{"compound": "Ba2ZnSi2S7", "space_group": "C2/c, monoclinic", "method": "r2SCAN+rVV10", "elastic constant (C44) [GPa]": 19.0, "elastic constant (C55) [GPa]": 20.7, "elastic constant (C66) [GPa]": 13.0, "elastic constant (C15) [GPa]": -4.4, "elastic constant (C25) [GPa]": 1.9, "elastic constant (C35) [GPa]": -6.4}
{"compound": "C12H8O10P2W2", "space_group": "P-1, triclinic", "method": "r2SCAN+rVV10", "elastic constant (C44) [GPa]": 7.6, "elastic constant (C55) [GPa]": 7.0, "elastic constant (C66) [GPa]": 4.8, "elastic constant (C14) [GPa]": -0.7, "elastic constant (C15) [GPa]": -2.2, "elastic constant (C16) [GPa]": -0.2}
{"compound": "C14H14F2N2NiO10S2", "space_group": "P-1", "method": "r2SCAN+rVV10", "elastic constant (C11) [GPa]": 49.5, "elastic constant (C12) [GPa]": 9.9, "elastic constant (C13) [GPa]": 11.8, "elastic constant (C22) [GPa]": 17.2, "elastic constant (C23) [GPa]": 16.7, "elastic constant (C33) [GPa]": 38.9}
{"compound": "Cs3Ba2US6", "space_group": "C2/m, monoclinic", "method": "r2SCAN+rVV10", "elastic constant (C44) [GPa]": 16.5, "elastic constant (C55) [GPa]": 18.4, "elastic constant (C66) [GPa]": 19.0, "elastic constant (C15) [GPa]": -4.8, "elastic constant (C25) [GPa]": 6.5, "elastic constant (C35) [GPa]": 1.4}
{"compound": "LiSm2IrO6", "space_group": "P21/c", "method": "r²SCAN", "elastic constant (C44) [GPa]": 89.6, "elastic constant (C55) [GPa]": 59.0, "elastic constant (C66) [GPa]": 67.6, "elastic constant (C15) [GPa]": 11.4, "elastic constant (C25) [GPa]": -2.0, "elastic constant (C35) [GPa]": -5.1}
{"compound": "Ba3SnO5", "space_group": "I4/mcm", "method": "r²SCAN", "elastic constant (C11) [GPa]": 107, "elastic constant (C12) [GPa]": 32.3, "elastic constant (C13) [GPa]": 55.1, "elastic constant (C33) [GPa]": 121, "elastic constant (C44) [GPa]": 45.6, "elastic constant (C66) [GPa]": 27.7}
{"compound": "Sr2YPd4Sb3", "space_group": "P-4m2, tetragonal", "method": "r²SCAN", "elastic constant (C11) [GPa]": 114, "elastic constant (C12) [GPa]": 47.5, "elastic constant (C13) [GPa]": 66.9, "elastic constant (C33) [GPa]": 111, "elastic constant (C44) [GPa]": 12.1, "elastic constant (C66) [GPa]": 34.4}
{"compound": "BaZrF6", "space_group": "P21/c", "method": "r²SCAN", "elastic constant (C46) [GPa]": -2.2}
{"compound": "Y4RhSe3", "space_group": "Cmmm, orthorhombic", "method": "r²SCAN", "elastic constant (C11) [GPa]": 109, "elastic constant (C12) [GPa]": 45.9, "elastic constant (C13) [GPa]": 61.8, "elastic constant (C22) [GPa]": 123, "elastic constant (C23) [GPa]": 35.9, "elastic constant (C33) [GPa]": 126}
{"compound": "C11H13CuN5O4", "space_group": "P-1, triclinic", "method": "r2SCAN+rVV10", "elastic constant (C11) [GPa]": 51.9, "elastic constant (C12) [GPa]": 13.8, "elastic constant (C13) [GPa]": 14.9, "elastic constant (C22) [GPa]": 28.7, "elastic constant (C23) [GPa]": 16.3, "elastic constant (C33) [GPa]": 21.7}
{"compound": "LaY3Mo4O14", "space_group": "P-1, triclinic", "method": "r2SCAN+U", "elastic constant (C11) [GPa]": 310, "elastic constant (C12) [GPa]": 131, "elastic constant (C13) [GPa]": 131, "elastic constant (C22) [GPa]": 329, "elastic constant (C23) [GPa]": 129, "elastic constant (C33) [GPa]": 307}
{"compound": "La8Rh5Cu", "space_group": "I-4, tetragonal", "method": "r²SCAN", "elastic constant (C11) [GPa]": 88.7, "elastic constant (C12) [GPa]": 38.4, "elastic constant (C13) [GPa]": 42.7, "elastic constant (C33) [GPa]": 90.8, "elastic constant (C44) [GPa]": 11.3, "elastic constant (C66) [GPa]": 10.1}
{"compound": "In(TeO3)Br", "space_group": "P2_1/c, monoclinic", "method": "r2SCAN+rVV10", "elastic constant (C44) [GPa]": 40.0, "elastic constant (C55) [GPa]": 20.5, "elastic constant (C66) [GPa]": 14.4, "elastic constant (C15) [GPa]": 2.1, "elastic constant (C25) [GPa]": -2.9, "elastic constant (C35) [GPa]": -17.3}
{"compound": "Ni8PdS8", "space_group": "Fm-3m", "method": "r²SCAN", "elastic constant (C11) [GPa]": 129, "elastic constant (C12) [GPa]": 90.6, "elastic constant (C44) [GPa]": 35.1}
{"compound": "YFe2Si2", "space_group": "I4/mmm, tetragonal", "method": "r²SCAN", "elastic constant (C11) [GPa]": 194, "elastic constant (C12) [GPa]": 108, "elastic constant (C13) [GPa]": 80.8, "elastic constant (C33) [GPa]": 248, "elastic constant (C44) [GPa]": 78.1, "elastic constant (C66) [GPa]": 100}
{"compound": "Ba3Pd2Sb4", "space_group": "C2/m", "method": "r2SCAN+rVV10", "elastic constant (C46) [GPa]": 0.5}
{"compound": "Y2In3Ge3", "space_group": "Pmmm", "method": "r²SCAN", "elastic constant (C11) [GPa]": 97.2, "elastic constant (C12) [GPa]": 60.6, "elastic constant (C13) [GPa]": 49.3, "elastic constant (C22) [GPa]": 93.5, "elastic constant (C23) [GPa]": 52.1, "elastic constant (C33) [GPa]": 111}
{"compound": "Rh3PtB2", "space_group": "Pm, monoclinic", "method": "r²SCAN", "elastic constant (C11) [GPa]": 269, "elastic constant (C12) [GPa]": 218, "elastic constant (C13) [GPa]": 239, "elastic constant (C22) [GPa]": 325, "elastic constant (C23) [GPa]": 197, "elastic constant (C33) [GPa]": 366}
{"compound": "CaAl2(CO3)2(OH)4·4H2O", "space_group": "P-1", "method": "r2SCAN+rVV10", "elastic constant (C11) [GPa]": 172, "elastic constant (C12) [GPa]": 19.7, "elastic constant (C13) [GPa]": 39.9, "elastic constant (C22) [GPa]": 57.3, "elastic constant (C23) [GPa]": 44.6, "elastic constant (C33) [GPa]": 134}
{"compound": "RhIrZn4Si2", "space_group": "P-6m2, hexagonal", "method": "r²SCAN", "elastic constant (C11) [GPa]": 299, "elastic constant (C12) [GPa]": 178, "elastic constant (C13) [GPa]": 60.6, "elastic constant (C33) [GPa]": 263, "elastic constant (C44) [GPa]": 57.0}
{"compound": "Na2CoGeO4", "space_group": "Pmn2_1, orthorhombic", "method": "r2SCAN+U", "elastic constant (C11) [GPa]": 153, "elastic constant (C12) [GPa]": 58.0, "elastic constant (C13) [GPa]": 45.3, "elastic constant (C22) [GPa]": 132, "elastic constant (C23) [GPa]": 65.0, "elastic constant (C33) [GPa]": 106}
{"compound": "BaPtSb", "space_group": "P-6m2, hexagonal", "method": "r2SCAN+rVV10", "elastic constant (C11) [GPa]": 128, "elastic constant (C12) [GPa]": 86.2, "elastic constant (C13) [GPa]": 37.0, "elastic constant (C33) [GPa]": 75.6, "elastic constant (C44) [GPa]": 26.5}
{"compound": "NaCr3O8", "space_group": "C2/m, monoclinic", "method": "r2SCAN+U", "elastic constant (C46) [GPa]": 6.5}
{"compound": "Sc(O2)(PO4)", "space_group": "P21/c", "method": "r²SCAN", "elastic constant (C11) [GPa]": 91.9, "elastic constant (C12) [GPa]": 48.8, "elastic constant (C13) [GPa]": 57.3, "elastic constant (C22) [GPa]": 69.0, "elastic constant (C23) [GPa]": 48.8, "elastic constant (C33) [GPa]": 83.4}